{"compound": "ZnPbSSe", "space_group": "P3m1", "method": "rev-vdW-DF2", "heat of formation [eV/atom]": -0.52}
{"compound": "AlSc6LaN8", "space_group": "#25", "method": "DFT (PBE)", "heat of formation [eV/atom]": -1.60}
{"compound": "pyrite-type CdS2", "method": "DFT (PBEsol)", "heat of formation [eV/atom]": -0.37}
{"compound": "HfCaAsBr", "space_group": "#25", "method": "DFT (PBEsol)", "heat of formation [eV/atom]": -0.79}
{"compound": "Sr3O2Se", "space_group": "P-3m1", "method": "WC", "heat of formation [eV/atom]": -2.43}
{"compound": "SnPdAg2", "space_group": "#6", "method": "MACE-MPA-0 (machine-learned potential)", "heat of formation [eV/atom]": -0.18}
{"compound": "Ni2PO5", "space_group": "I41/amd", "method": "PBE+U", "heat of formation [eV/atom]": -1.86}
{"compound": "AlGaIn2Sb4", "space_group": "#160", "method": "DFT (PBEsol)", "heat of formation [eV/atom]": -0.08}
{"compound": "Pt5CoFe6", "space_group": "#123", "method": "DFT-LDA", "remark": "doubtful: it includes the strain energy of another functional's geometry", "heat of formation [eV/atom]": -0.10}
{"compound": "AlCu", "space_group": "P4/nmm", "method": "DFT (PBEsol)", "heat of formation [eV/atom]": -0.15, "measured": "AlCu (C2/m): formation enthalpy = -9.8 kcal/mol (298 K)"}
{"compound": "VAsH", "space_group": "#65", "method": "r2SCAN meta-GGA", "remark": "not the ground state; doubtful: it includes the strain energy of another functional's geometry", "heat of formation [eV/atom]": -0.19}
{"compound": "PdNi2", "space_group": "P-3m1", "method": "DFT (PBEsol)", "heat of formation [eV/atom]": 0.08}
{"compound": "Pb2InN", "space_group": "#194", "method": "r2SCAN meta-GGA", "remark": "doubtful: it includes the strain energy of another functional's geometry", "heat of formation [eV/atom]": 0.35}
{"compound": "InSb3Se3Te3", "space_group": "#8", "method": "DFT-LDA", "remark": "doubtful: it includes the strain energy of another functional's geometry", "heat of formation [eV/atom]": -0.15}
{"compound": "MoW2Nb", "space_group": "#12", "system": "C2/m configuration, 44% heteroatomic pairs", "method": "DFT (PBEsol)", "heat of formation [eV/atom]": -0.07}
{"compound": "HgCd6SeTe6", "space_group": "#8", "method": "DFT (PBEsol)", "remark": "doubtful: it includes the strain energy of another functional's geometry", "heat of formation [eV/atom]": -0.35}
{"compound": "YTe", "space_group": "#187", "method": "DFT (PBE)", "heat of formation [eV/atom]": -1.30}
{"compound": "AlGa2In3P6", "space_group": "#8", "method": "DFT-LDA", "heat of formation [eV/atom]": -0.34}
{"compound": "FeLiP2O7", "space_group": "#4", "method": "PBE+U", "heat of formation [eV/atom]": -2.54}
{"compound": "SnZnN2", "space_group": "#156", "method": "PET-OMat-S (machine-learned potential)", "heat of formation [eV/atom]": 0.08}
{"compound": "Al6NbTi", "space_group": "#12", "method": "DFT-LDA", "remark": "doubtful: it includes the strain energy of another functional's geometry", "heat of formation [eV/atom]": -0.43}
{"compound": "BiSbSeTe2", "space_group": "#160", "method": "r²SCAN+D4", "remark": "doubtful: it includes the strain energy of another functional's geometry", "heat of formation [eV/atom]": -0.26}
{"compound": "Co4Ir2MoW", "space_group": "#38", "method": "PET-OMat-S (machine-learned potential)", "heat of formation [eV/atom]": -0.17}
{"compound": "Au2Na4CTe", "space_group": "#38", "method": "PBE+D3(BJ)", "heat of formation [eV/atom]": -0.05}